| formula | case | theory | remark | result |
|---|---|---|---|---|
| solid Co(C8H12)(C7H7O) (C8H12 has SMILES CC1=C(C)C(C)=C1C, C7H7O has SMILES CC([O-])=C1C=CC=C1) | molecular crystal in the P1̄ structure, primitive cell of 2 formula units | r²SCAN-D4//rev-vdW-DF2 | the same calculation in rev-vdW-DF2 missed its lab check on differences between like compounds | E_sub (no ZPE or thermal corrections) 100.6 kJ mol⁻¹; sublimation enthalpy at 298 K from the static energy with a −2RT correction 95.7 kJ mol⁻¹; D4 contribution to ΔE_sub (static) 59.5 kJ mol⁻¹ |
| solid Ga2(C4H10N2O2)(iPr)4 (C4H10N2O2 has SMILES CN([O-])CCN(C)[O-]) | molecular crystal in the P1̄ structure, primitive cell of 2 formula units | r²SCAN-D4//rev-vdW-DF2 | the same calculation in rev-vdW-DF2 missed its lab check on differences between like compounds | E_sub (no ZPE or thermal corrections) 124.7 kJ mol⁻¹; sublimation enthalpy at 298 K from the static energy with a −2RT correction 119.8 kJ mol⁻¹; D4 contribution to ΔE_sub (static) 79.1 kJ mol⁻¹ |
| the sublimation Li8(OtBu)8(s) → Li8(OtBu)8(g) | molecular crystal, space group I-4, 1 formula unit per primitive cell | r²SCAN-D4//rev-vdW-DF2 | the same calculation in rev-vdW-DF2 missed its lab check on differences between like compounds; the crystal's structure is less sure, from a coarse mesh | E_sub (no ZPE or thermal corrections) 151.1 kJ mol⁻¹; molar enthalpy of sublimation at T = 298 K 148.3 kJ mol⁻¹; D4 contribution to ΔE_sub (static) 109.6 kJ mol⁻¹ |
| solid Ru(tfac)2(CO)2 | molecular crystal, space group P-1, 2 formula units per primitive cell, an ordered model of a disordered crystal | PBE0-D4//rev-vdW-DF2 | the same calculation in rev-vdW-DF2 missed its lab check on differences between like compounds | E_sub (no ZPE or thermal corrections) 98.0 kJ mol⁻¹; molar enthalpy of sublimation at T = 298 K 92.8 kJ mol⁻¹; D4 contribution to ΔE_sub (static) 107.2 kJ mol⁻¹ |
| the sublimation Al2(C9H10NO)2(Me)4(s) → Al2(C9H10NO)2(Me)4(g) (C9H10NO has SMILES [O-]C1CCCc2cccnc21) | molecular crystal, space group C2, 1 formula unit per primitive cell, an ordered model of a disordered crystal | r²SCAN+rVV10//rev-vdW-DF2 | the same calculation in rev-vdW-DF2 missed its lab check on differences between like compounds | E_sub (no ZPE or thermal corrections) 185.7 kJ mol⁻¹; sublimation enthalpy at 298 K from the static energy with a −2RT correction 180.8 kJ mol⁻¹ |
| solid C2H10BN (SMILES [BH3-][NH+](C)C) | molecular crystal, space group P21/c, 4 formula units per primitive cell | rev-vdW-DF2 | this method missed its lab check on differences between like compounds; this functional's sublimation energies depend on the pseudopotentials | E_sub (no ZPE or thermal corrections) 83.6 kJ mol⁻¹; molar enthalpy of sublimation at T = 298 K 78.2 kJ mol⁻¹; E_coh (relative to isolated molecules at the in-crystal geometry) 85.8 kJ mol⁻¹; molecular relaxation energy (gas-phase minimum minus isolated molecule at its crystal geometry) -2.2 kJ mol⁻¹ |
| reaction 2 HfI₄(s) = Hf₂I₈(g) | structural motif: chains, space group: C2/c, formula units per primitive cell: 4 | r²SCAN+rVV10//rev-vdW-DF2 | the same calculation in rev-vdW-DF2 missed its lab check on differences between like compounds | E_sub (no ZPE or thermal corrections) 204.3 kJ mol⁻¹; molar enthalpy of sublimation at T = 298 K 199.4 kJ mol⁻¹ |
| solid Ir(C11H18P)(CO) (C11H18P has SMILES CCP(CC)CCc1cc[cH-]c1) | molecular crystal, space group Pna21, 4 formula units per primitive cell, hypothetical packing copied from the Rh analogue | r²SCAN-D4//rev-vdW-DF2 | the same calculation in rev-vdW-DF2 missed its lab check on differences between like compounds | E_sub (no ZPE or thermal corrections) 113.8 kJ mol⁻¹; sublimation enthalpy at 298 K from the static energy with a −2RT correction 108.9 kJ mol⁻¹; D4 contribution to ΔE_sub (static) 65.3 kJ mol⁻¹ |
| solid Ga(acac)(Me)2 | molecular crystal, sp. gr. P1̄, Z(primitive) = 2, assumed isotypic with the In analogue | rev-vdW-DF2 | this method missed its lab check on differences between like compounds; this functional's sublimation energies depend on the pseudopotentials | E_sub (no ZPE or thermal corrections) 79.0 kJ mol⁻¹; molar enthalpy of sublimation at T = 298 K 73.3 kJ mol⁻¹; E_coh (relative to isolated molecules at the in-crystal geometry) 81.8 kJ mol⁻¹; molecular relaxation energy (gas-phase minimum minus isolated molecule at its crystal geometry) -2.8 kJ mol⁻¹ |
| solid Zr(C13H19)(C7H7) (C13H19 has SMILES C=C(C)[CH-]C1=CCC2CC1C2(C)C, C7H7 has SMILES C1=CC=C[CH-]C=C1) | molecular crystal, P212121, Z = 4 (primitive cell) | r²SCAN+rVV10//rev-vdW-DF2 | the same calculation in rev-vdW-DF2 missed its lab check on differences between like compounds | E_sub (no ZPE or thermal corrections) 133.3 kJ mol⁻¹; sublimation enthalpy at 298 K from the static energy with a −2RT correction 128.4 kJ mol⁻¹ |
| solid Sr(C14H23)2(thf) (C14H23 has SMILES CC(C)c1cc(C(C)C)c(C(C)C)[cH-]1) | molecular crystal, space group C2/c, 2 formula units per primitive cell | r²SCAN-D4//rev-vdW-DF2 | the same calculation in rev-vdW-DF2 missed its lab check on differences between like compounds | E_sub (no ZPE or thermal corrections) 158.5 kJ mol⁻¹; sublimation enthalpy at 298 K from the static energy with a −2RT correction 153.6 kJ mol⁻¹; D4 contribution to ΔE_sub (static) 103.6 kJ mol⁻¹ |
| solid C12H28GeO4 (SMILES CC(C)[O][Ge]([O]C(C)C)([O]C(C)C)[O]C(C)C) | molecular crystal in the I41/a structure, primitive cell of 2 formula units | rev-vdW-DF2 | this method missed its lab check on differences between like compounds; this functional's sublimation energies depend on the pseudopotentials | E_sub (no ZPE or thermal corrections) 106.4 kJ mol⁻¹; molar enthalpy of sublimation at T = 298 K 102.2 kJ mol⁻¹; E_coh (relative to isolated molecules at the in-crystal geometry) 113.9 kJ mol⁻¹; molecular relaxation energy (gas-phase minimum minus isolated molecule at its crystal geometry) -7.6 kJ mol⁻¹ |
| the sublimation Al3(NMe2)3H6(s) → Al3(NMe2)3H6(g) | molecular crystal, space group P21/c, 4 formula units per primitive cell | PBE0-D4//rev-vdW-DF2 | the same calculation in rev-vdW-DF2 missed its lab check on differences between like compounds | E_sub (no ZPE or thermal corrections) 93.6 kJ mol⁻¹; molar enthalpy of sublimation at T = 298 K 89.9 kJ mol⁻¹; D4 contribution to ΔE_sub (static) 80.9 kJ mol⁻¹ |
| sublimation 1/2 Hf2(dmap)2(OiPr)6(s) → HfC14H33NO4(g) | disordered molecular solid treated as ordered, P1̄ symmetry, primitive cell of 2 formula units, packing assumed from the corresponding zirconium compound | PBE0-D4//rev-vdW-DF2 | the same calculation in rev-vdW-DF2 missed its lab check on differences between like compounds | E_sub (no ZPE or thermal corrections) 141.0 kJ mol⁻¹; sublimation enthalpy at 298 K from the static energy with a −2RT correction 136.1 kJ mol⁻¹ |
| solid Ce(C5HMe4)3 (C5HMe4 has SMILES Cc1c(C)c(C)[cH-]c1C) | molecular crystal, space group R-3, 2 formula units per primitive cell | rev-vdW-DF2 | this method missed its lab check on differences between like compounds; this functional's sublimation energies depend on the pseudopotentials | E_sub (no ZPE or thermal corrections) 154.3 kJ mol⁻¹; molar enthalpy of sublimation at T = 298 K 150.2 kJ mol⁻¹; E_coh (relative to isolated molecules at the in-crystal geometry) 158.0 kJ mol⁻¹; molecular relaxation energy (gas-phase minimum minus isolated molecule at its crystal geometry) -3.7 kJ mol⁻¹ |
| solid Ir(C15H23Si2)(cod) (C15H23Si2 has SMILES C[Si](C)(C)c1cc([Si](C)(C)C)[c-]2ccccc12) | molecular crystal, sp. gr. P21/c, Z(primitive) = 4, assumed isotypic with the Co analogue | r²SCAN+rVV10//rev-vdW-DF2 | the same calculation in rev-vdW-DF2 missed its lab check on differences between like compounds | E_sub (no ZPE or thermal corrections) 141.7 kJ mol⁻¹; sublimation enthalpy at 298 K from the static energy with a −2RT correction 136.8 kJ mol⁻¹ |
| solid Gd(C11H20NO2)3 (C11H20NO2 has SMILES COCCN=C(C)C=C([O-])C(C)(C)C) | molecular crystal in the P21/c structure, primitive cell of 4 formula units | rev-vdW-DF2 | this method missed its lab check on differences between like compounds; this functional's sublimation energies depend on the pseudopotentials | E_sub (no ZPE or thermal corrections) 181.0 kJ mol⁻¹; sublimation enthalpy at 298 K from the static energy with a −2RT correction 176.0 kJ mol⁻¹; E_coh (relative to isolated molecules at the in-crystal geometry) 191.4 kJ mol⁻¹; molecular relaxation energy (gas-phase minimum minus isolated molecule at its crystal geometry) -10.4 kJ mol⁻¹ |
| solid SbF3 | molecular crystal, space group Ama2, 2 formula units per primitive cell | r²SCAN+rVV10//rev-vdW-DF2 | the same calculation in rev-vdW-DF2 missed its lab check on differences between like compounds; the crystal's bond lengths may be wrong, to judge by measurements | E_sub (no ZPE or thermal corrections) 124.2 kJ mol⁻¹; molar enthalpy of sublimation at T = 298 K 120.8 kJ mol⁻¹ |
| solid Mg(thd)2(en) | molecular crystal, space group P-1, 4 formula units per primitive cell, an ordered model of a disordered crystal | r²SCAN-D4//rev-vdW-DF2 | the same calculation in rev-vdW-DF2 missed its lab check on differences between like compounds | E_sub (no ZPE or thermal corrections) 143.1 kJ mol⁻¹; sublimation enthalpy at 298 K from the static energy with a −2RT correction 138.1 kJ mol⁻¹; D4 contribution to ΔE_sub (static) 92.0 kJ mol⁻¹ |
| solid Ru(C5Me5)(C6H5BN) (C6H5BN has SMILES N#CB1C=CC=C[CH-]1) | molecular crystal in the P21/c structure, primitive cell of 4 formula units | r²SCAN-D4//rev-vdW-DF2 | the same calculation in rev-vdW-DF2 missed its lab check on differences between like compounds | E_sub (no ZPE or thermal corrections) 119.1 kJ mol⁻¹; sublimation enthalpy at 298 K from the static energy with a −2RT correction 114.2 kJ mol⁻¹; D4 contribution to ΔE_sub (static) 65.5 kJ mol⁻¹ |
| sublimation Zn2(C8H18NO)2(Et)2(s) → Zn2(C8H18NO)2(Et)2(g) (C8H18NO has SMILES CC(CC(C)(C)[O-])N(C)C) | molecular crystal, space group P1̄, Z = 1 in the primitive cell | rev-vdW-DF2 | this method missed its lab check on differences between like compounds; this functional's sublimation energies depend on the pseudopotentials | E_sub (no ZPE or thermal corrections) 142.4 kJ mol⁻¹; molar enthalpy of sublimation at T = 298 K 138.9 kJ mol⁻¹; E_coh (relative to isolated molecules at the in-crystal geometry) 144.5 kJ mol⁻¹; molecular relaxation energy (gas-phase minimum minus isolated molecule at its crystal geometry) -2.1 kJ mol⁻¹ |
| solid Y(C5HMe4)3 (C5HMe4 has SMILES Cc1c(C)c(C)[cH-]c1C) | molecular crystal in the R3̄ structure, primitive cell of 2 formula units | PBE0-D4//rev-vdW-DF2 | the same calculation in rev-vdW-DF2 missed its lab check on differences between like compounds | E_sub (no ZPE or thermal corrections) 122.9 kJ mol⁻¹; molar enthalpy of sublimation at T = 298 K 118.6 kJ mol⁻¹; D4 contribution to ΔE_sub (static) 143.2 kJ mol⁻¹ |
| solid C15H30N3S6Sb (SMILES CCN(CC)C(=S)[S][Sb]([S]C(=S)N(CC)CC)[S]C(=S)N(CC)CC) | type: molecular crystal, space group: P21/c, Z (primitive): 4, model: ordered (actual crystal disordered) | PBE0-D4//rev-vdW-DF2 | the same calculation in rev-vdW-DF2 missed its lab check on differences between like compounds | E_sub (no ZPE or thermal corrections) 180.8 kJ mol⁻¹; sublimation enthalpy at 298 K from the static energy with a −2RT correction 175.9 kJ mol⁻¹; D4 contribution to ΔE_sub (static) 189.8 kJ mol⁻¹ |
| solid Rh(C6H10)(C5H5) (C6H10 has SMILES C=CCCC=C) | molecular crystal, space group Pc, 2 formula units per primitive cell, hypothetical packing copied from the Co analogue, an ordered model of a disordered crystal | r²SCAN+rVV10//rev-vdW-DF2 | the same calculation in rev-vdW-DF2 missed its lab check on differences between like compounds | E_sub (no ZPE or thermal corrections) 93.9 kJ mol⁻¹; sublimation enthalpy at 298 K from the static energy with a −2RT correction 89.0 kJ mol⁻¹ |